crystal & space group & functional & volume [Å³ per atom] \\
\hline
Au2CuPS4 & I-4 & PET-OMAD-S (machine-learned potential) & 19.0 \\
CaLa2InO & P4/mmm & MACE-MPA-0 (machine-learned potential) & 25.3 \\